| compound | system | theory | remark | ΔE_seg (bulk Ru substitutional reference, negative = exothermic segregation) [eV] |
|---|---|---|---|---|
| Mn at the (20-21)[1-210] symmetric tilt grain boundary in hcp Ru | substituting for Ru 1.2 Å from the boundary plane, one solute atom per 0.72 nm² | r2SCAN | this method missed its lab check | -0.10 |